{"formula": "sapphire (aluminium oxide)", "case": "F_O-Hᵢ associate, in its lowest form at each charge", "xc": "HSE06", "remark": "the pair may not be bound; it may have changed its form; not checked against measurements", "(+2/0) charge transition level above the VBM at -2% biaxial strain in the (001) plane [eV]": 4.868, "(+2/0) charge transition level above the VBM at +2% biaxial strain in the (001) plane [eV]": 4.639}
{"formula": "ZB indium(III) phosphide", "case": "Ta_In defect, charge +2, no free-carrier scattering, 1e20 defects/cm³", "xc": "HSE06 (partly with r2SCAN force constants) + T-matrix and Boltzmann transport", "remark": "the same calculation in r2SCAN missed its lab check on dopants that give free carriers; the defect's scattering is probably a little low; from a small supercell, whose images affect the defect strongly", "lattice thermal conductivity at 300 K with a boundary scattering length of 20 nm [W/mK]": 3.59, "lattice thermal conductivity at 300 K with a boundary scattering length of 100 nm [W/mK]": 7.48, "lattice thermal conductivity at 300 K with a boundary scattering length of 1000 nm [W/mK]": 14.2}